## bare cobalt(0001), tetrakis(dimethylamido)hafnium adsorbed on a full inhibitor layer of trimethoxy(propyl)silane (bound by Si(nPr)(OMe)3 → SiC6H15O3* + ½ H2; 1.4 per nm²), less one molecule per cell,, 1.47 nm² cell
r2SCAN+rVV10 results
minimum Hf(molecule)–Co(surface) distance: 2.87 Å
minimum N(molecule)–Co(surface) distance: 2.01 Å
vertical position of the precursor's Hf atom relative to the topmost non-hydrogen atom of the unperturbed layer, positive above: -1.3 Å
Bader net charge of the adsorbate: 0.01 e

## bare copper(111), reaction [C6H6N]* + Ru(acac)2(CO)2 → acac* + [C6H6N]Ru(acac)(CO)2 (Ru(acac)2(CO)2 = bis(acetylacetonato)dicarbonylruthenium) at a full inhibitor layer of aniline (bound by aniline → C6H6N* + ½ H2; 5.4 per nm²), less one molecule per cell,, 1.48 nm² cell, gas at 10 Pa
transition-state theory on rev-vdW-DF2//r2SCAN+rVV10 results
remark: not checked against measurements; a surface atom is drawn up, over an unknown barrier; an inhibitor lifts off the surface, over an unknown barrier; from a constrained structure, not a true saddle; with estimated vibrations
Arrhenius activation energy of the reaction from the adsorbed state at 250 °C: 2.86 eV
log10 of the rate constant from the adsorbed state in s⁻¹ at 250 °C: -14.8
base-10 logarithm of the reactive sticking coefficient, 250 °C: -29.7

## amorphous HfO2 surface bearing 6.7 OH groups per nm², H2O adsorbed on a full inhibitor layer of 1-hexyne (bound by BuCCH + OH* → C6H9* + H2O; 5.0 per nm²), 1.19 nm² cell
ωB97M-V//r2SCAN+rVV10 results
remark: r2SCAN+rVV10 missed its lab check on layers' densities and losses; one patch of a glass that a learned potential made; the reference surface relaxed to a lower form
non-dissociative adsorption energy (negative if bound): -0.92 eV

## clean (100) surface of TiN, Mo(CO)6 adsorbed on a full inhibitor layer of (dimethylamino)dimethyl(octyl)silane (bound by SiMe2(nOct)(NMe2) → SiC12H28N* + ½ H2; 1.1 per nm²), 1.78 nm² cell
transition-state theory on r2SCAN+rVV10 results
remark: not checked against measurements; with estimated vibrations
Arrhenius desorption activation energy of the intact molecule at 250 °C: 1.20 eV
log10(A_des / s⁻¹) for molecular desorption at 250 °C: 18.9
log10 of the first-order rate constant for molecular desorption in s⁻¹ at 150 °C: 4.6
log10 of the first-order rate constant for molecular desorption in s⁻¹ at 250 °C: 7.3
log10 of the first-order rate constant for molecular desorption in s⁻¹ at 350 °C: 9.2

## bare ruthenium(0001), reaction MoO2(acac)2 → C10H13MoO6* + H* (by C-H scission; MoO2(acac)2 = bis(acetylacetonato)dioxomolybdenum), 1.57 nm² cell, gas at 10 Pa
transition-state theory on r2SCAN+rVV10 results
remark: this method missed its lab check on sticking probabilities; a bond of the adsorbed molecule is much longer than in the gas; a structure isn't fully relaxed
Arrhenius activation energy of the reaction from the adsorbed state at 250 °C: 0.07 eV
log10 of the frequency factor for reaction of the adsorbed molecule in s⁻¹ at 250 °C: 13.7
log10 of the rate constant from the adsorbed state in s⁻¹ at 250 °C: 12.9

## bare tungsten(110), reaction [C4H9S]* + HfCp2Cl2 → Cl* + [C4H9S]Hf(C5H5)2Cl (HfCp2Cl2 = dichlorobis(cyclopentadienyl)hafnium) at a full inhibitor layer of butanethiol (bound by BuSH → C4H9S* + ½ H2; 6.1 per nm²), less one molecule per cell,, 1.48 nm² cell
rev-vdW-DF2//r2SCAN+rVV10 results
remark: not checked against measurements; from a constrained structure, not a true saddle; the reference layer relaxed to a lower form
ETS − E(separated reactants): 4.58 eV
ΔE‡ (from the adsorbed state): 5.13 eV

## amorphous SiO2 surface bearing 4.1 OH groups per nm², reaction [C2H3O2]* + CoCp(CO)2 → [C2H3O2]Co(C5H5)(CO)* + CO (CoCp(CO)2 = dicarbonyl(cyclopentadienyl)cobalt) at a full inhibitor layer of acetic acid (bound by AcOH + OH* → C2H3O2* + H2O; 3.4 per nm²), less one molecule per cell,, 1.45 nm² cell
r2SCAN+rVV10 results
remark: an unconfirmed saddle; one patch of a glass that a learned potential made; the slab has a lower form
reacting Co–O bond distance at the saddle point: 2.04 Å
reacting Co–C bond distance at the saddle point: 2.42 Å

## amorphous Al2O3 with 7.2 × 10¹⁴ F atoms/cm², reaction Ru(dmbd)(CO)3 → Ru(dmbd)(CO)2* + CO (Ru(dmbd)(CO)3 = tricarbonyl(2,3-dimethylbutadiene)ruthenium), 1.11 nm² cell, gas at 10 Pa
transition-state theory on optB88-vdW//r2SCAN+rVV10 results
remark: r2SCAN+rVV10 missed its lab check on sticking probabilities; one patch of a glass that a learned potential made; the slab has a lower form
log10 of net reaction events per site per second at 150 °C, disregarding competing reactions: -3.9
log10 of net reaction events per site per second at 250 °C, disregarding competing reactions: -2.9
log10 of net reaction events per site per second at 350 °C, disregarding competing reactions: -2.6
log10 of net reaction events per site per second at 450 °C, disregarding competing reactions: -2.3